Simulation summary

crystal, system, functional, remark, result
interstitial F in amorphous InGaZnO4, "at a site where it rests at charge -1 as a fluoride ion, with F bonded to In at 2.21 Å, In at 2.32 Å, Fermi level at the conduction band minimum, against ½F2", HSE, a learned potential made the glass; not checked against measurements; one site in one model, "E_form, charge state -1 -2.97 eV"
CH2CN adsorbed on the Co (0001) facet, -, rev-vdW-DF2, this method missed its lab check, "formation energy E_f with respect to gaseous CH4, NH3 and H2 2.56 eV"